Calculated properties

With r2SCAN, we obtain for LiNi₁₅Si₆Te₆ (space group #162) an average volume per atom of 15 A^3/atom.
Calculations on MnHf3Se7 (space group C2/m) with r2SCAN+rVV10 yield a net spin moment of 0.0 μB/atom.
With r2SCAN+rVV10, we obtain for Ba5Ru2O9(O2) (space group C2/c) an average volume per atom of 15 A^3/atom.
With r2SCAN+rVV10, we obtain for AsON (space group #24) a mass per unit volume of 4.02 g/cm^3, an energy above the lowest-energy combination of other phases of 488 meV atom⁻¹ and an atomisation energy per atom of 3.82 eV/atom.
Calculations on Cu3PaTe4 (space group P-43m) with r2SCAN+rVV10 yield a net spin moment of 0.0 μB/atom.
With r2SCAN, we obtain for Bi₁₄Mo₅O₃₆ (space group #5) an average volume per atom of 15 A^3/atom.
Calculations on the (001) surface of VSi2O6 (space group P-1) (on: anion) with r2SCAN+U yield a H adsorption energy at an anion site of -0.34 eV.
Calculations on Na₂LiGe₃S₆ (space group #2) with HSE06 yield a theoretical minimum direct band gap of 2.97 eV and a mass per unit volume of 2.66 g/cm^3.